Calculated properties

MACE-MPA-0+D3(BJ) (machine-learned potential) predicts that Ga3NP2 in Imm2 (-0.8% biaxial strain in the (001) plane) has an atomic volume of 17 A^3/atom.
HSE06 gives Rh5Ta3 in Cmmm ((001) in-plane biaxial strain of -1.6%) (remark: without LO-TO splitting) a maximum zone-center phonon frequency (no LO-TO splitting) of 232 cm-1.
vdW-DF-cx gives hydrogen bromide phase III (at p = 1.5 GPa) (remark: without LO-TO splitting) a maximum zone-center phonon frequency (no LO-TO splitting) of 1796 cm-1.
PBEsol predicts that CoGaMoRh5 in Pmmm has an E_form of -0.3 eV/atom.
PBEsol gives CdS3TeZn3 in P3m1 (at p = 2 GPa) (remark: without LO-TO splitting) a maximum zone-center phonon frequency (no LO-TO splitting) of 345 cm-1.
HSE06 predicts that SrLaCdIn in F-43m has an average DOS within approximately ±0.2 eV of the Fermi level of 0.465 states/eV per atom and an average electron speed at the Fermi level of 4.830 10⁵ m/s.
AM05 gives NaORb in R-3m (remark: doubtful: it relaxed to a cell whose proportions differ from the given one's by over 8%) an atomic volume of 24 A^3/atom.
PBEsol+DMFT predicts that Zr2Nb2CN in P2/m has a maximum long-time d-shell magnetic moment in the paramagnetic phase of 0.068 Bohr magnetons, a maximum equal-time d-shell moment of 1.691 Bohr magnetons and a quasiparticle mass enhancement of 1.054.
SevenNet-l3i5 (machine-learned potential) predicts that Ta6Cr2FeCo3 in Immm has an atomic volume of 15 A^3/atom.
r2SCANh predicts that Fr2I5MoO in I4mm (-3% strain applied along the [110] axis) (remark: not the ground state) has a calculated bandgap energy of 1.6 eV.
evGW@r2SCAN predicts that Ba2BrInO3 in P4/nmm has a calculated bandgap energy of 3.6 eV.
PBEsol predicts that Hf2N4VZr in Pmm2 (in the unit cell of Hf2ZrTaN4) has an e-ph coupling constant of 0.700 and an electron mean free path at 300 K of 2.634 nm.
AM05 gives OS8W3 in Cmmm (at p = 2 GPa) an average DOS within approximately ±0.4 eV of the Fermi level of 0.539 states/eV per atom.
PET-OMat-S (machine-learned potential) predicts that Al4As4InSb in Imm2 ((001) in-plane biaxial strain of +0.5%) has an E(ε) − E(0) of 0.352 meV/atom and an average in-plane normal stress (+ tensile, − compressive) of 0.434 GPa.
LDA gives CaIn2Mg in Fm-3m a bulk modulus B0 of 47 GPa.
PBEsol predicts that GeSnSrZn2 in I4mm has an atomic volume of 22 A^3/atom.
rVV10 predicts that Br6In2Zr in P-3m1 has a calculated bandgap energy of 2.1 eV.
mBEEF gives LiTe2Y in I41/amd an E_form of -1.4 eV/atom.
PBEsol predicts that HfMnRu2 in P4/mmm has an average DOS within approximately ±0.2 eV of the Fermi level of 0.521 states/eV per atom, an average electron speed at the Fermi level of 4.381 10⁵ m/s, an electron spin polarization in an energy window around EF of 53.38 %, a G_VRH of 108.5 GPa, a modulus of elasticity (Hill average) of 278.8 GPa and a stiffness matrix element C11 of 366.8 GPa.
optB88-vdW gives Nb3Ti4Mo in P4/mmm an atomic volume of 17 A^3/atom.
PBEsol predicts that LuO8ScTa2 in P2 has a bulk modulus B0 of 161 GPa.
PBEsol gives BeS4Zn3 in P-43m (+1.6% axial strain along [001] at fixed cross-section) an E(ε) − E(0) of 1.463 meV/atom and a stress along the uniaxial loading direction (positive for tension) of 1.855 GPa.
evGW0@PBEsol gives Cd5MgS4Se2 in Cm a calculated bandgap energy of 2.2 eV.
HSE06 gives WC-type molybdenum mononitride an E_form of -0.3 eV/atom. Experiment gives MoN (phase not stated) a formation enthalpy of -70 kJ/mol.
HSE06 gives P4Sn3 in P-43m a calculated minimum vertical band gap of 1.539 eV.
TM predicts that LuTaC2 in R-3m has an atomic volume of 12 A^3/atom.
SevenNet-l3i5 (machine-learned potential) predicts that TlInZnSiTe4 in I222 (+0.5% uniaxial strain along [100]) has an E(ε) − E(0) of 0.117 meV/atom and a stress along the uniaxial loading direction (positive for tension) of 0.236 GPa.
r2SCAN gives Pb7S5Se2 in R-3m a unit-cell edge length a of 4.265 Å, a lattice constant c of 73.12 Å, a ρ_calc of 7.648 g/cm^3 and an average nearest-neighbor distance ⟨dNN⟩ of 3.005 Å.
r2SCAN+SOC predicts that BaNiSn3 in I4mm ((001) in-plane biaxial strain of +1%) has an atomic volume of 26 A^3/atom.
MS2 gives Cs3KSe2 in P-4m2 (in the unit cell of Cs3KS2) a calculated minimum vertical band gap of 2.437 eV.
EV93 gives Ag2S2Se2SiZn in Fmm2 (remark: doubtful) a mean electronic dielectric constant ε∞ of 6.379 and a long-wavelength index of refraction (isotropic average) of 2.526.
r2SCAN+SOC gives AuGeIn2Sr in I4mm (-0.5% strain applied along the [110] axis) an atomic volume of 24 A^3/atom.